| Formula | System | Theory | Remark | Result |
|---|---|---|---|---|
| interstitial H near the interface of amorphous HfO2 on amorphous SiO2 | 2.1 Å into the amorphous SiO2 from interface 1, bonded to 1 O at charge +1, bonded to 1 Hf + 1 Si at charge -1 | DFT (r2SCAN) | one site in one model; not converged with the cell's size; its depth differs with its charge; the same calculation in HSE06 missed its lab check | trap energy E<sub>T</sub> − E<sub>V</sub> for the +1/-1 transition, with respect to the a-HfO<sub>2</sub> valence band 2.93 eV |
| interstitial H near the interface of amorphous HfO2 on amorphous Al2O3 | 0.8 Å into the amorphous Al2O3 from interface 2, bonded to 1 O at charge +1, bonded to 2 Hf at charge -1 | hybrid DFT (HSE06) | one site in one model; a metastable level; the H stays a proton, with its electrons on the stack's own atoms; a charge may be bound only by the small cell; its depth differs with its charge; this method missed its lab check | trap energy E<sub>T</sub> − E<sub>V</sub> for the +1/0 transition, with respect to the a-HfO<sub>2</sub> valence band 4.89 eV; conduction band minimum of amorphous HfO<sub>2</sub> minus the (+1/0) charge transition level 0.66 eV; trap energy E<sub>T</sub> − E<sub>V</sub> for the +1/0 transition, with respect to the a-Al<sub>2</sub>O<sub>3</sub> valence band 4.68 eV; conduction band minimum of amorphous Al<sub>2</sub>O<sub>3</sub> minus the (+1/0) charge transition level 0.76 eV |